Computed values

Calculations on SbB3P2As2 (space group P3m1) with DFT (r2SCAN) yield a lowest optical phonon at the zone centre (negative if imaginary) of 47.33 cm⁻¹.

With DFT (LDA), we obtain for 2H-WSe2 (+4.5% shear strain between [11-20] and [0001]) a lowest optical phonon at the zone centre (negative if imaginary) of 19.34 cm⁻¹.

Calculations on CdCN2 (space group R-3m) (+1.5% biaxial strain in the (11-20) plane) with DFT (r2SCAN) yield a lowest optical phonon at the zone centre (negative if imaginary) of 172.8 cm⁻¹, a mean lattice thermal conductivity at 300 K of 6.391 W/(m K), a lattice thermal conductivity across the c axis at 300 K of 5.104 W/(m K), a lattice thermal conductivity along the c axis at 300 K of 8.964 W/(m K) and a mean lattice thermal conductivity at 300 K with a single isotope of each element of 6.441 W/(m K).

With DFT-PBEsol, we obtain for intermetallic Ta3In (space group Pm-3n) a lowest optical phonon at the zone centre (negative if imaginary) of 58.24 cm⁻¹.

With rVV10, we obtain for Sc3BiSeTe5 (space group Cm) (-2% biaxial strain in the (100) plane) a lowest optical phonon at the zone centre (negative if imaginary) of 43.23 cm⁻¹.

With DFT (r2SCAN), we obtain for Na2ThP2 (space group P-3m1) (+4.5% uniaxial strain along [0001], other dimensions held) a lowest optical phonon at the zone centre (negative if imaginary) of 113.0 cm⁻¹, a mean electronic relative permittivity of 8.024 and a long-wavelength refractive index (mean over directions) of 2.833.

With MACE-MPA-0+D3(BJ) (machine-learned potential), we obtain for Bi4SSe3Te2 (space group R3m) a lowest optical phonon at the zone centre (negative if imaginary) of 18.13 cm⁻¹.

Calculations on strontium osmium oxide (SrOs2O6) (space group P-31m) (+1.5% biaxial strain in the (0001) plane) with DFT (LDA) yield a lowest optical phonon at the zone centre (negative if imaginary) of 99.83 cm⁻¹.

Calculations on sodium rhodium bromide (NaRhBr6) (space group R-3) with WC yield a lowest optical phonon at the zone centre (negative if imaginary) of 59.70 cm⁻¹.

Calculations on Hf2TaN3 (space group Immm) with DFT (r2SCAN) yield a lowest optical phonon at the zone centre (negative if imaginary) of 67.72 cm⁻¹.

Calculations on Pb2Zn2STe2Se (space group Pm) with BEEF-vdW yield a lowest optical phonon at the zone centre (negative if imaginary) of 16.89 cm⁻¹.

Calculations on PbGe2SSeTe (space group I4mm) (on the lattice of Sn2PbSSeTe) with DFT-PBEsol yield a lowest optical phonon at the zone centre (negative if imaginary) of -108.4 cm⁻¹.